Computed values

| formula | symmetry | theory | result |
|---|---|---|---|
| tetragonal Sr3Cu2Fe2O5Se2 | I4/mmm, tetragonal | r2SCAN meta-GGA | electron mass (in the ab plane) 15 m_e |
| orthorhombic KTlCa2F8 | Pmmm, orthorhombic | r2SCAN meta-GGA | mean Bader basin volume (K) 16.5 Å³; mean Bader basin volume (Tl) 14.6 Å³; mean Bader basin volume (Ca) 11.9 Å³; mean Bader basin volume (F) 14.5 Å³ |
| trigonal RbTlSe | P3m1, trigonal | r²SCAN+rVV10 | energy above hull 42 meV/atom; cohesive energy 2.81 eV/atom; density 5.65 g/cm³; formation energy with spin-orbit coupling -0.824 eV/atom |
| orthorhombic TaFeNi | Imma, orthorhombic | r2SCAN meta-GGA | states at Fermi level with spin-orbit coupling 1.17 per eV per atom; cohesive energy with spin-orbit coupling 5.69 eV/atom |
| monoclinic K2Ti(O2)F4·H2O | P21/c, monoclinic | r2SCAN meta-GGA | electrons per atom (filled shells, H 1s) 0.3; band centre from the valence band top (filled shells, H 1s) -7.74 eV; electrons per atom (filled shells, F 2p) 5.6; band centre from the valence band top (filled shells, F 2p) -4.10 eV |
| tetragonal La5In4Ge | P4/mmm, tetragonal | r2SCAN meta-GGA | permittivity at 633 nm (ε1) -3.1; permittivity at 633 nm (ε2) 23 |
| Tl5PaTe5 | C2/m | r²SCAN+rVV10 | nearest neighbours (Pa–Te) 2.94 Å; nearest neighbours (Tl–Te) 3.26 Å |
| monoclinic Ba3PAt2 | C2/m, monoclinic | r²SCAN+rVV10 | states at the Fermi level 0.49 per eV per atom |
| orthorhombic V3CrB4 | Pmm2, orthorhombic | r2SCAN meta-GGA | mean Bader charge (V) 1.11 e; mean Bader charge (Cr) 0.74 e; mean Bader charge (B) -1.02 e |
| hexagonal MgPd6As4 | P-6m2, hexagonal | r2SCAN meta-GGA | electrons per atom (filled shells, Pd 4d) 9.2; band centre from the Fermi level (filled shells, Pd 4d) -3.58 eV; electrons per atom (filled shells, As 4s) 1.7; band centre from the Fermi level (filled shells, As 4s) -11.77 eV; electrons per atom (filled shells, As 4p) 3.6; band centre from the Fermi level (filled shells, As 4p) -4.46 eV |
| tetragonal TiCoPt2 | P4/mmm, tetragonal | r2SCAN meta-GGA | shear modulus 126 GPa; Young's modulus 319 GPa; Poisson ratio 0.27; density 14.7 g/cm³; hydrostatic bulk modulus 228 GPa; universal anisotropy index 0.43 |
| orthorhombic VRh6Ga5 | Cmmm, orthorhombic | r2SCAN meta-GGA | field gradient Vzz (V) -0.17 ×10²¹ V/m²; field gradient's asymmetry (V) 0.73; quadrupole coupling size (V) 0.215 MHz; highest NQR line (V) 0.044 MHz |